compound & system & functional & remark & E$_{mix}$ (reference: Mo$_{2}$SeS$_{3}$ and Mo$_{2}$TeS$_{3}$ sheets of the same type) [meV/atom] \\
\hline
Mo4 S6 Se1 Te1 & two-dimensional (2D) nanosheet & RPBE & doubtful: it includes the strain energy of another functional's geometry & 1.277 \\